DFT results

Crystal	Space group	Case	Functional	Remark	Change in rigid work of separation per Ru atom relative to the pure crystal [eV]	Maximum traction under rigid separation (estimated at the r2SCAN peak-traction opening) [GPa]	Relative change in peak traction compared with the pure crystal, estimated at the r2SCAN peak opening [%]
Cu	Fm-3m	cleavage through a sheet of Ru on Cu sites in the (111) plane, 6.03 Ru per nm² or 1 per 3 primitive cells of the plane, neutral cell, cut between atomic planes 2.06 Å apart	r²SCAN+rVV10 on r²SCAN geometries	not checked against measurements	0.18	26.3	9.2